Simulation summary

K$_2$HoBiS$_4$ [#10]; hybrid DFT (HSE06) (remark: 4f levels left out); bandgap calculated with spin–orbit coupling (SOC) 2.31 eV; calculated spin-orbit-corrected direct band-gap energy 2.41 eV
tungsten disulfide/lead iodide van der Waals heterostructure; HSE06 with a spin-orbit shift; calculated bandgap of PbI$_2$ 2.450 eV; calculated bandgap of WS$_2$ 2.044 eV